Computed values

reaction Ru(CH2CHCHCH2)(PhEt)* → Ru(PhEt)* + CH2CHCHCH2* on Ru(0001), PhEt: ethylbenzene / harmonic transition-state theory on RPBE//rev-vdW-DF2 (remark: a bond is so stretched that an adsorbate may be little more than its pieces; DFT didn't follow the whole path) / log10 of the forward rate constant in s⁻¹ at 200 °C -0.1 / log10 of the forward rate constant in s⁻¹ at 300 °C 2.0 / log10 of the forward rate constant in s⁻¹ at 400 °C 3.4
reaction Si3H8* + F* → SiH3SiH2SiH2* + HF* on Si-terminated IrSi(011) (axes b < a < c) precovered with 5.1 F per nm², periodic surface cell of 1.57 square nanometres / harmonic transition-state theory on RPBE//rev-vdW-DF2 (remark: an adsorbed state may be short-lived; it may split as it lands; the surface itself rearranges; the layer rearranges into a higher form than its reference, and a lower one may exist; the barrier may be too high, as the path starts above the reactants' lowest state; only an estimate, as no saddle converged; further bonds break past the saddle) / log10 of the forward rate constant in s⁻¹ at 200 °C, per site at unit coverages -3.0 / log10 of the forward rate constant in s⁻¹ at 300 °C, per site at unit coverages -0.4 / log10 of the forward rate constant in s⁻¹ at 400 °C, per site at unit coverages 1.4
OH decomposition (OH* → H* + O*) over C-modified Rh(211) with 7.5 C adatoms per nm², periodic surface cell of 1.07 square nanometres / harmonic transition-state theory on optB88-vdW//rev-vdW-DF2 (remark: the same calculation in rev-vdW-DF2 missed its lab check on clean surfaces' barriers; the surface itself rearranges; the search may have missed a lower arrangement of the layer; may include a further rebuilding of the surface) / log10 of the forward rate constant in s⁻¹ at 200 °C 0.2 / log10 of the forward rate constant in s⁻¹ at 300 °C 2.4 / log10 of the forward rate constant in s⁻¹ at 400 °C 3.9 / 300 °C reverse rate constant per site at unit coverages, log10(k/s⁻¹) 3.1
reaction Al(N(CH3)2)2(CH3O)* → Al(N(CH3)2)2* + CH3O* on Al-terminated D023-ZrAl3(110) / harmonic transition-state theory on optB88-vdW//rev-vdW-DF2 (remark: the same calculation in rev-vdW-DF2 missed its lab check on barriers) / log10 of the forward rate constant in s⁻¹ at 200 °C 5.7 / log10 of the forward rate constant in s⁻¹ at 300 °C 7.1 / log10 of the forward rate constant in s⁻¹ at 400 °C 8.1 / 300 °C reverse rate constant per site at unit coverages, log10(k/s⁻¹) 7.3 / log10 of the probability of reaction per surface impingement from the gas at 300 °C 0.0